Calculated properties

| formula | space group | system | theory | remark | result |
|---|---|---|---|---|---|
| zinc-blende SiC | - | Co_Si center, 3C stacking, Q = 0 e, electron spin 1/2, symmetry ≈ Cs | HSE | - | total net spin on carbon atoms -0.48 electrons; total net spin on cobalt atoms 1.42 electrons; total net spin on silicon atoms 0.06 electrons |
| an extra H atom in amorphous W2C | - | in one cell, at the highest saddle of the easiest endless path, with nearby atoms W 1.76, W 1.78, W 2.08 Å away, without zero-point energy | PBEsol on rescaled r2SCAN geometries | not checked against measurements; for H in metallic glasses such barriers are mostly above the measured ones; a learned potential made the glass | E_a,perm (per atom, vs. H₂ gas) 0.65 eV; diffusion activation energy E_D 0.83 eV |
| non-crystalline In-Zn oxide of metal composition In:Zn = 5:1 | - | In atom (bonded to 5 O; to 4 O without the defect; 3.81 Å from the defect) at an O vacancy (charge +2; the missing O was bonded to 4 In; nearest metals In at 1.8 Å, In at 2.4 Å, In at 2.9 Å, In at 3.0 Å and Zn at 3.2 Å) | r²SCAN | such values missed their lab check, which had only other elements; a learned potential made the glass | ¹¹⁵In quadrupolar coupling constant C_Q 237 MHz; quadrupole asymmetry parameter η 0.73 |
| reactant complex of the gas-phase protolysis Rh(hfac)(CO)2 + (CH3)3CNH2 → Rh((CH3)3CNH)(CO)2 + Hhfac | - | singlet; Hhfac: hexafluoroacetylacetone (enol), hfac: hexafluoroacetylacetonate | PBE0-D3(BJ)//ωB97X-D3(BJ) | not checked against measurements | ΔH_298 with respect to the isolated reactants -44.4 kJ mol⁻¹ |
| amorphous In-Ga-Zn oxide (In:Ga:Zn = 1:3:6) | - | Ga atom (neighbours O at 1.83, 1.87, 1.88 and 1.93 Å; nearest metal Ga at 2.93 Å; 4.08 Å from the defect) at an O vacancy holding one H (charge 0; as H on metal; the missing O was bonded to 1 Ga and 3 Zn; nearest metals Zn at 1.8 Å, Zn at 2.0 Å, Ga at 2.2 Å, Zn at 2.5 Å and Zn at 3.2 Å) | r²SCAN | a learned potential made the glass; this form is never the stable one in HSE06 | s-channel spin population in the atom's projector augmented-wave sphere 0.009 electrons; p-electron spin moment of the atom within its PAW sphere 0.008 electrons; d-orbital spin population in the atom's PAW sphere 0.005 electrons |
| thermal ALD of CuAl2 on Al-terminated θ-CuAl2(001) from Cu(dmap)2, then AlH3(N(CH3)3) | - | doses: 10 Pa for 2 s then 100 Pa for 10 s, with 5 s purges, dmap: 1-dimethylamino-2-propoxide | a mean-field microkinetic model on rev-vdW-DF2 (worse than guessing on published processes) | this model missed its lab check; the precursor already loosens a ligand as it lands; the model has no sink for the precursor's carbon, so any that stays limits growth; some by-products' volatility is assumed; saturation is unsure, as dense layers rebuild the surface; the cycles deposit an excess of the co-reactant's metal, off the film's composition, with solid C favoured; the co-reactant alone keeps depositing its own metal | net Al atom uptake per ALD cycle at 200 °C 1.2e+06 atoms/nm² |
| a-In–Ga–Zn–O with cation ratio In:Ga:Zn = 1:1:4 | - | Zn atom (bonded to 4 O; 3.80 Å from the defect) at an O vacancy with one H 3.8 Å away (charge -1; as H on metal; the missing O was bonded to 1 In, 1 Ga and 2 Zn; the metals nearest to the vacant site are Zn at 1.6 Å, In at 1.6 Å, Zn at 2.1 Å, Zn at 2.4 Å and Ga at 2.9 Å) | HSE06 on r2SCAN geometries | such values missed their lab check; a learned potential made the glass; it may ionize in a larger cell; metals trap two of the electrons, and in HSE06 such forms are almost never as stable as charge +1 | ⁶⁷Zn NMR quadrupolar coupling parameter C_Q 19.6 MHz |
| zinc-blende InP | - | P_In-C_P complex, charge 0, spin 1/2, about Cs symmetry, nucleus: C with 1 P at 1.79 Å and 3 In at 2.32 to 2.35 Å, part of the defect, 3.82 Å from the atom with the most spin | HSE | - | smallest-magnitude principal component of the carbon-13 HFC tensor 56.9 MHz; A(¹³C) principal value (second largest in magnitude) 57.6 MHz; A(¹³C) principal value (largest in magnitude) 71.8 MHz; core polarisation term of the ¹³C isotropic HFCC -2.96 MHz |
| aqueous [AsO2(C2O4)]³⁻ | - | trigonal pyramidal, singlet, ligand bound by 1 carboxyl O; ligand, in any protonation state: oxalate | ωB97M-V/SMD//B3LYP-D4 with no outer waters | - | ligand carboxyl O–As Wiberg bond order 0.26; min. Wiberg BO for As–O(oxo) 1.12; max WBI(As–O_oxo) 1.13 |
| Re6 on S-deficient monolayer MoS₂ (freestanding, one S vacancy per 16 top S sites) | - | best structure from the search, no reaction with the substrate | HSE06+D3(BJ)//r2SCAN+rVV10 | the same calculation in r2SCAN+rVV10 missed its lab check; each separated part has a vacancy of its own | energy released per atom when isolated adatoms aggregate into the cluster (positive if exothermic) 0.00 eV |
| ordered Hf₀.₅Zr₀.₅O₂ | Pc, No. 7 | Ta_Hf-Sc_Hf complex, polar orthorhombic phase, Hf and Zr in alternate (001) planes, charge -1, spin 1/2, about C1 symmetry, nucleus: O with 1 Ta at 2.13 Å, 2 Zr at 2.15 to 2.24 Å and 1 Hf at 2.25 Å, 2.13 Å from the atom with the most spin | r2SCAN on HSE06 geometries | in a test radical the isotropic part was over 25% off the all-electron value | ¹⁷O A_iso -2.50 MHz; axial component of the ¹⁷O hyperfine tensor, (A∥ − A_iso)/2 -3.29 MHz |
| monoclinic HfO2 | P21/c | Zr on Hf's site next to interstitial O, charge -1, spin 1/2, about C1 symmetry, nucleus: O with 2 O at 2.03 to 2.31 Å, 2 Hf at 2.10 to 2.18 Å and 1 Zr at 2.35 Å, part of the defect and with the most spin | PBEsol on HSE06 geometries | this charge is never the stable one | ¹⁷O A_iso -36.0 MHz; axial component of the ¹⁷O hyperfine tensor, (A∥ − A_iso)/2 -83.5 MHz; eQV_zz/h at the ¹⁷O nucleus -7.11 MHz; Voronoi atomic spin population ρ 0.526 electrons |
| a free-standing (001) film of 6 cation layers cut from monoclinic (P21/c) ZrO2 | - | 2×1 cell, bare, doped with 2 Sm for Zr and 1 O vacancy per 54 Å² cell, dopants in the outermost cation layer | r2SCAN on r2SCAN+rVV10 geometries | the same calculation in r2SCAN+rVV10 missed its lab check; the doped film is only metastable with the dopants in the middle; includes a rearrangement of a face with the dopants in the middle | dopant segregation energy referenced to the mid-film site, negative when segregation is favored -0.500 eV per Sm |
| a-In–Ga–Zn–O with cation ratio In:Ga:Zn = 2:3:1 | - | In atom (bonded to 5 O; 3.11 Å from the defect) at interstitial H (charge +1; as a hydroxyl; nearest metals Ga at 2.4 Å, Ga at 2.5 Å, In at 2.7 Å, Ga at 2.9 Å and Ga at 3.0 Å) | r²SCAN | such values missed their lab check, which had only other elements; a learned potential made the glass | ¹¹⁵In quadrupolar coupling constant C_Q 201 MHz; quadrupole asymmetry parameter η 0.46 |
| W | Im3̄m, No. 229 | ordered alloy formed by replacing 1 out of every 16 W atoms with Pd, neutral W₁₅Pd supercell, space group Pm-3m | RPBE | - | average lattice parameter a referred to the host unit cell 3.195 angstrom |
| θ-Al₂O₃ | C2/m, No. 12 | interstitial He diffusion, path: the lowest for long-range travel along one line, charge 0 | HSE | not checked against measurements | E_m 0.81 eV; migration volume ΔV_m = ∂E_m/∂P 2.3 Å^3; strain derivative of the migration barrier for biaxial strain in the (001) plane (tensile positive) -65 meV/%; strain derivative of the migration barrier for uniaxial stress along [100] (tensile strain positive) -21 meV/% |
| atomic O adsorbed on Si-terminated Mo3Si(110) precovered with 11.1 C per nm² | - | 1.35 nm² cell | rev-vdW-DF2 | this method missed its lab check on clean surfaces; the surface itself rearranges; the layer rearranges into a lower form than its reference; may include a further rebuilding of the surface | E_f (vs. H₂O(g), H₂(g)) -0.91 eV; coverage-induced change in adsorption energy from the clean surface (positive if weaker) -0.25 eV |
| aqueous cleavage of the Ge-F bond of Ge(OH)3-F by F⁻ | - | explicit solvation by 3 further H2O, 1 mol dm⁻³ etchant, by an associative mechanism | ωB97M-V/C-PCM//B3LYP-D4 | this method missed its lab check; the change with temperature is unreliable | per-bond log10 TST rate (rate in s⁻¹) for 1 M etchant at T = 80 °C 7.8 |
| formation of 2 NH₂* from N₂H₄* on Ir(211) with acac preadsorbed at an areal density of 1.6 nm⁻² | - | 1.82 nm² cell, acac: acetylacetonate | harmonic transition-state theory on optB88-vdW//rev-vdW-DF2 | the same calculation in rev-vdW-DF2 missed its lab check on clean surfaces' barriers; the layer rearranges into a higher form than its reference, and a lower one may exist; the layer has a lower arrangement that the search missed; the search may have missed a lower arrangement of the layer | log10 of the forward rate coefficient in s⁻¹ at 200 °C 11.2; log10 of the forward rate coefficient in s⁻¹ at 300 °C 11.6; log10 of the forward rate coefficient in s⁻¹ at 400 °C 11.9 |
| MoOI₃ on the Si-terminated (110) surface of Mo₅Si₃ | - | - | rev-vdW-DF2 | - | ΔZPVE on adsorption 0.03 eV; net charge of the adsorbed species by Bader analysis -1.42 e; work function shift on adsorption at 1 adsorbate per 1.01 nm² 0.46 eV; ω_max of the adsorbate (harmonic) 704 cm⁻¹ |
| hexagonal BN | - | B_N-Al_B complex, at the measured lattice, charge +1, spin 1/2, about Cs symmetry, nucleus: N with 3 B at 1.51 Å and 1 Al at 1.99 Å, 3.87 Å from the atom with the most spin | HSE | - | ¹⁴N A-tensor eigenvalue of smallest magnitude 2.31 MHz; intermediate-magnitude principal value of the ¹⁴N hyperfine tensor 2.34 MHz; largest-magnitude principal component of the nitrogen-14 hyperfine interaction 4.38 MHz; core spin-polarisation contribution to the ¹⁴N Fermi contact term -0.54 MHz |
| Ti adatom on monolayer WS₂, biaxial tensile strain ε = 1.5%, single-adatom limit | - | - | rev-vdW-DF2 | the same calculation in r2SCAN+rVV10 missed its lab check on barriers; a closer site of lower spin may have been missed | minimum activation energy for surface diffusion by hopping 0.607 eV |
| vapor-phase ligand metathesis of Ti(CH₃)Cl₃ with Al(C₂H₅)₃ giving Ti(C₂H₅)(CH₃)Cl₂ and Al(C₂H₅)₂Cl | - | - | ωB97X-D3(BJ) | - | Ti-C bond length in the first product (bond formed by the reaction) 2.02 angstrom; MBO of the newly formed Ti–C bond in product 1 1.12; partial atomic charge (Hirshfeld) on Ti in product 1 0.47 e; Al-Cl distance (new bond, second product) 2.11 angstrom; Mayer bond order of the new Al-Cl bond in the second product 1.14; net charge on Al in the second product from Hirshfeld population analysis 0.56 e |
| the gas-phase protolysis Co(tmeda)Cl2 + CH3CH(CH3)OH → Co(CH3CH(CH3)O)(tmeda)Cl + HCl | - | tmeda: tetramethylethylenediamine | collision-limit rate theory on PW6B95-D3(BJ)//ωB97X-D3(BJ) | the same calculation in ωB97M-V missed its lab check on rates; no saddle was found, and the real rate may be far lower | common logarithm of an upper bound on the second-order rate coefficient in cm³ molecule⁻¹ s⁻¹ at 100 °C in the infinite-pressure limit -23.7; common logarithm of an upper bound on the second-order rate coefficient in cm³ molecule⁻¹ s⁻¹ at 200 °C in the infinite-pressure limit -21.2; common logarithm of an upper bound on the second-order rate coefficient in cm³ molecule⁻¹ s⁻¹ at 300 °C in the infinite-pressure limit -19.5; common logarithm of an upper bound on the second-order rate coefficient in cm³ molecule⁻¹ s⁻¹ at 400 °C in the infinite-pressure limit -18.3 |